Co5 Ni1 Pt6 (#71) was studied in PBEsol, where its min. optical phonon freq. at Γ (imag. as negative) equals 96.97 cm^-1.
Within HSE06, As1 O12 Sb3 Zn6 (#7) (remark: doubtful: it includes the strain energy of another functional's geometry) is found to have a formation energy from the elements of -1.43 eV/atom.
Within r2SCAN+D3(BJ)-ATM, the Hg_B defect in B1 K2 Li1 O3 (#5) (1-in-4 replacement) is found to have a theoretical widest band gap in the vicinity of the Fermi level of 2.809 eV and a theoretical occupied-unoccupied gap of 0.656 eV.
Within HSE06, In3P2Sb (Cmc21) is found to have a theoretical bandgap of 0.61 eV.
Within r²SCAN, Ag5 Ca1 Mg1 (#119) (remark: doubtful) is found to have a DOS near EF (about ±0.2 eV) of 0.375 states/eV per atom.
A neutral In-on-P antisite (site 4 of 4) in In7P4As2Sb (Cm) (42-atom cell) was studied in HSE06 (remark: doubtful: the moment doesn't fit the electron count, so bands are partly filled on this k-mesh), where its theoretical occupied-unoccupied gap equals 0.000 eV, its M_tot per cell equals 1 Bohr magnetons and its maximum local spin moment equals 0.126 Bohr magnetons.
Within PBEsol, Nb4AuSiC2 (P-6m2) is found to have a min. optical phonon freq. at Γ (imag. as negative) of 81.72 cm^-1.
Ga substituting for Zn (site 2 of 4) in Zn4S3Se (Pmc21) (1 in 16) was studied in LDA (remark: doubtful), where its M_tot per cell equals 0.480 Bohr magnetons and its maximum local spin moment equals 0.136 Bohr magnetons.
La1 N1 Ni2 Sb1 (#63) was studied in MACE-MPA-0 (machine-learned potential), where its Voigt–Reuss–Hill shear modulus equals 36.28 GPa, its Hill Young's modulus EH equals 96.49 GPa, its νH equals 0.330, its longitudinal wave velocity of the polycrystalline aggregate equals 4.252 km/s, its transverse acoustic velocity vT in polycrystalline form equals 2.143 km/s and its Debye temperature from elastic wave velocities equals 281.1 K.
Within PBEsol, the O_F defect in F6 Fr1 Rh1 (#148) (1-in-18 replacement) is found to have a DOS near EF (about ±0.4 eV) of 0.500 states/eV per atom, a spin polarization near the Fermi level of -59.40 %, a M_tot per cell of 6.986 Bohr magnetons and a maximum local spin moment of 1.113 Bohr magnetons.
Si1 Sn3 Ti6 Zr1 (#160) was studied in r²SCAN, where its DOS near EF (about ±0.4 eV) equals 0.860 states/eV per atom and its mixing enthalpy with respect to R-3m ZrTi6Sn4 and R-3m ZrTi6Si4 equals -14.85 meV per atom.
Within AM05, the C_N defect in Au1 Ba8 N2 (#2) (1-in-6 replacement) is found to have a DOS near EF (about ±0.4 eV) of 0.593 states/eV per atom.
PrTlTe2 (R-3m) was studied in r2SCAN+SOC, where its DOS near EF (about ±0.2 eV) equals 1.290 states/eV per atom, its maximum local spin moment equals 2.004 Bohr magnetons and its maximum absolute m_orb over all atomic sites equals 0.506 Bohr magnetons.
A (010)-oriented surface of Ag3 Au1 (#12) (film thickness 7.2 Å) was studied in r2SCAN+D3(BJ), where its work function Φ equals 4.35 eV.
Within r2SCAN+rVV10, LaFeIrSi2 (I-4m2) is found to have a DOS near EF (about ±0.2 eV) of 0.497 states/eV per atom.
The neutral Se_Pb defect (site 3 of 7) in Pb7 S4 Se3 (#1) (28 atoms/cell) was studied in PBEsol (remark: doubtful), where its M_tot per cell equals 0.167 Bohr magnetons and its maximum local spin moment equals 0.063 Bohr magnetons.